Simulation summary

clean MgO(100) with adsorbed C2H6 (coverage 0.71 per nm², intact) was studied in r²SCAN+rVV10, where its shortest nonbonded distance from adsorbate H to surface Mg equals 2.56 Å, its largest change in C-H bond length on adsorption equals 0.004 Å and its largest change in C-C bond length on adsorption equals 0.000 Å.
Within rev-vdW-DF2, AlH3(N(CH3)3) adsorbed on Al/Rh-terminated RhAl(110) is found to have a shortest bond from adsorbate Al to surface Rh of 2.52 Å, a shortest bond from adsorbate Al to surface Al of 2.89 Å, a shortest bond from adsorbate H to surface Rh of 1.66 Å, a Al-N bond length within the adsorbate of 2.08 Å, a C-N bond length within the adsorbate of 1.49 Å and a longest Al-H bond length within the adsorbate of 1.94 Å.
Within transition-state theory on PBEsol with r²SCAN+rVV10's prefactor, a single Ir adatom at an A step (with a square microfacet), with Ta in every second site of its edge, of Ir(111) (remark: the same calculation in r2SCAN+rVV10 missed its lab check on barriers; the added element's arrangement is assumed) is found to have a rate per path of hopping on the terrace (25 °C) of 5300 s⁻¹, a rate per path of hopping on the terrace (100 °C) of 290000 s⁻¹, a rate per path of hopping on the terrace (250 °C) of 2.8e+07 s⁻¹ and a rate per path of hopping on the terrace (400 °C) of 3.5e+08 s⁻¹.
a rutile TiO2 supercell (8 formula units) containing 1 oxygen vacancy and 2 Ga substituting for Ti (lowest arrangement found, (101) film clamped to the lattice of MoO2, space group P1) was studied in HSE06 on r²SCAN+rVV10 geometries (remark: not checked against measurements; for one orientation of the dopants), where its theoretical band gap equals 3.82 eV.
Pt_i diffusion in α-quartz silica (P3_221) (path: the lowest for long-range travel along one line, charge 0) was studied in DFT (PBEsol) (remark: a rival form or path lies close; not checked against measurements), where its migration volume (positive if pressure raises the barrier) equals -0.5 Å³, its slope of the migration barrier with tensile biaxial strain in the (001) plane equals -10 meV/%, its slope of the migration barrier with tensile strain under uniaxial stress along [100] (minimum over orientations) equals -16 meV/% and its slope of the migration barrier with tensile strain under uniaxial stress along [100] (maximum over orientations) equals 8 meV/%.
interfacial P in the Ru(0001)/N-TiN(111) coincidence interface (N-terminated TiN) (one solute atom per 1.01 nm², matched at 16:13 surface cells, rotated by 13.9°, TiN strained by 0.3% and 0.3%) was studied in DFT (PBEsol) (remark: the same calculation in r2SCAN missed its lab check; an idealized interface, with no sites tried inside the TiN), where its Rice-Wang change in the work of separation per solute atom (negative if embrittling) (solute on the TiN fracture surface) equals -1.99 eV.
Within HSE06 (partly with r²SCAN force constants) + T-matrix and Boltzmann transport, oxygen-site arsenic (AsO) in wurtzite zinc oxide (charge -1, no free-carrier scattering, 1e20 defects/cm³) (remark: the same calculation in r2SCAN missed its lab check on dopants that give free carriers; the defect's scattering is probably a little low) is found to have a lattice thermal conductivity at 300 K (perpendicular to c) of 30.2 W/(m K) and a lattice thermal conductivity at 300 K (along c) of 32.2 W/(m K).
Within scalar-relativistic r²SCAN, the Cu–Os pair (neutral atoms, isolated) (lowest electronic state found, relative to the separate atoms) (remark: not checked against measurements; lacks spin-orbit coupling, which matters here) is found to have an interaction energy (1.6 Å apart) of 7.079 eV, an interaction energy (1.8 Å apart) of 1.093 eV, an interaction energy (2 Å apart) of -1.272 eV and an interaction energy (2.2 Å apart) of -1.983 eV.
interstitial H segregated to the B20 CoSi(001)/TiN(111) interface with Ti termination of the TiN (one solute atom per 1.15 nm², matched at 6:15 surface cells, rotated by 0°, TiN strained by 1.5% and -2.4%) was studied in RPBE (remark: not checked against measurements; an idealized interface, with no sites tried inside the TiN; the interface was relaxed in a higher electronic state), where its segregation energy from an interstitial site in bulk CoSi (negative if bound) (most stable site) equals -0.99 eV.
Within HISS, near-interfacial oxygen vacancy in the Si2N2O/Si(001) system (2.3 Å into the amorphous Si2N2O from interface 2, at a site bonded to 2 Si) (remark: one site in one model; includes a wider rearrangement of the stack; the same calculation in HSE06 missed its lab check) is found to have an effective correlation energy U (charge +1) of -0.96 eV.
Within optB88-vdW//r²SCAN+rVV10, the reaction Mo(NMe2)4 → Mo(NMe2)3* + NMe2* (Mo(NMe2)4 = tetrakis(dimethylamido)molybdenum) at a full inhibitor layer of aniline (bound by aniline → C6H6N* + ½ H2; 2.6 per nm²) on bare Mo(110) (1.54 nm² cell) (remark: not checked against measurements; a structure isn't fully relaxed; from a constrained structure, not a true saddle) is found to have a transition-state energy (relative to the separated reactants) of 3.32 eV, an activation barrier (from the adsorbed state) of 4.22 eV and a shift of the transition-state energy by the inhibitor (inhibited less uninhibited surface, each at its best site) of 7.15 eV.
A Zn atom (bonded to 4 O; 2.96 Å from the defect) at an O vacancy holding two H (charge +2; as one H on metal and a hydroxyl; the missing O was bonded to 2 In and 2 Zn; nearest metals Zn at 1.9 Å, In at 2.0 Å, In at 2.3 Å, Zn at 3.0 Å and Zn at 3.5 Å) in amorphous In-Zn oxide (In:Zn = 1:2) was studied in HSE06 on r²SCAN geometries (remark: such values missed their lab check; a learned potential made the glass; the sign means little, as η is near 1), where its quadrupole coupling C_Q of ⁶⁷Zn equals -27.4 MHz.
A copper interstitial defect (Cu_i) in YAG (YAG) was studied in DD-RSH-CAM (remark: a lower state may be missing; the carriers may be the host's own; a charge may not be stable; a further charge may be stable; this method missed its lab check), where its highest stable charge equals 3 e.
A Ga atom (bonded to 5 O at 1.86 to 2.11 Å) in a-InGaZnO (In:Ga:Zn = 2:1:1) (defect-free, quenched sample 2) was studied in LAK on r²SCAN geometries (remark: such values missed their lab check; a learned potential made the glass), where its quadrupole coupling C_Q of ⁷¹Ga equals -15.6 MHz.
Within dielectric-dependent range-separated hybrid r²SCAN, a vacancy of N in free-standing monolayer h-BN (remark: such values missed their lab check) is found to have a transition level above valence band (+1/0) of 3.83 eV, a transition level relative to the vacuum level (+1/0) of -4.02 eV, a transition level above valence band (0/-1) of 6.13 eV and a transition level relative to the vacuum level (0/-1) of -1.71 eV.
A Zn atom (bonded to 3 O; to 4 O without the defect; 1.94 Å from the defect) at an O vacancy (charge 0; the missing O was bonded to 4 Zn; nearest metals Zn at 1.7 Å, Zn at 1.9 Å, Zn at 1.9 Å, Zn at 3.0 Å and In at 3.4 Å) in amorphous In-Ga-Zn oxide (In:Ga:Zn = 1:1:4) was studied in DFT (r2SCAN) (remark: such values missed their lab check; a learned potential made the glass; the sign means little, as η is near 1), where its quadrupole coupling C_Q of ⁶⁷Zn equals 18.7 MHz and its field-gradient asymmetry η equals 0.97.
Within RPBE + dilute-defect thermodynamics, an aluminum vacancy (VAl) in Zr-Al compound Zr3Al (Pm-3m) (remark: not checked against measurements) is found to have an effective formation energy at low temperature (stoichiometric crystal) of 2.13 eV.
adsorbed H2O on a hydroxylated α-Al2O3(0001) slab with 5.1 terminal OH and 5.1 bridging OH per square nanometre (coverage 0.73 per nm², intact) was studied in r²SCAN+rVV10, where its deformation energy of the surface equals 0.27 eV, its deformation energy of the adsorbate equals 0.06 eV, its interaction energy of the deformed adsorbate and surface equals -1.37 eV, its nonlocal dispersion term of the adsorption energy equals -0.13 eV, its zero-point energy change on adsorption equals 0.13 eV and its highest harmonic wavenumber of the adsorbate equals 3538 cm-1.
Within r²SCAN+rVV10, wurtzite-type Al0.83Sc0.17N with lanthanum substituted on 16.7% of the cation sites (stress-free, one quasi-random Al32Sc8La8N48 cell) is found to have an effective coordination number of N of 3.4 and a mean bond length of N of 1.955 Å.
A Zn atom (neighbours O at 1.93, 1.94 and 2.06 Å; nearest metal Zn at 2.86 Å; 1.97 Å from the defect) at an O vacancy (charge +1; the missing O was bonded to 1 Ga and 2 Zn; nearest metals Ga at 1.8 Å, Zn at 2.0 Å, Zn at 2.2 Å, Zn at 3.0 Å and Ga at 3.6 Å) in low-density amorphous InGaZnO4 (5.24 g/cm³) was studied in HSE06 on r²SCAN geometries (remark: not checked against measurements; a learned potential made the glass; the isotropic part lacks core polarization; this form is never the stable one in HSE06), where its isotropic ⁶⁷Zn hyperfine coupling equals 134 MHz, its principal ⁶⁷Zn hyperfine value (smallest in size) equals 126 MHz, its principal ⁶⁷Zn hyperfine value (middle in size) equals 129 MHz and its principal ⁶⁷Zn hyperfine value (largest in size) equals 146 MHz.
Within DD-RSH-CAM, zirconium-site gold (AuZr) in ordered Hf0.5Zr0.5O2 (P2_1) (an ordered alloy) is found to have a distance from the Au atom to its nearest neighbour, O (charge -2) of 2.08 Å, a displacement of the Au atom from the lattice site (charge -2) of 0.24 Å, a distance from the Au atom to its nearest neighbour, O (charge -3) of 2.07 Å and a displacement of the Au atom from the lattice site (charge -3) of 1.01 Å.
Within PBEsol on HSE06 geometries, the model's only Al atom bonded to four O and one C in the amorphous Al2O3 in a stack of Al2O3/4H-SiC(0001) interface (remark: atoms' shifts narrowly missed their lab check; one small model of the interface; the frozen core made Al's shifts 12% off in test molecules) is found to have an initial-state Al 2p binding-energy shift (relative to the mean line inside the amorphous Al2O3) of -0.05 eV.
the 180-degree domain wall lying in (010) in ferroelectric Pca21 Hf0.964Si0.036O2 (with the tetragonal pattern reversed and the polar layers in register, which is locally Pbca, one random arrangement of 168 sites) was studied in r²SCAN+rVV10, where its mean bond length of Hf (inside a domain) equals 2.142 Å, its mean bond length of Si (inside a domain) equals 1.865 Å and its mean bond length of Hf (at the wall) equals 2.144 Å.
the reaction Ru(cymene)(chd)* → Ru(cyclo[CH2CHCHCHCHCH])(cymene)* + H* on Ru(0001) precovered with 5.0 H per nm² (1.59 nm² cell, chd: 1,3-cyclohexadiene, cymene: p-cymene) was studied in RPBE//rev-vdW-DF2 (remark: the search may have missed a lower arrangement of the layer; the reactant is unbound in this method, so this means little), where its activation barrier from the adsorbed reactant equals 0.13 eV.